Computed values

According to HSE06+D3(BJ), CdBiSbF₈ (Cm, No. 8) has an average electron effective mass of 1.07 m_0.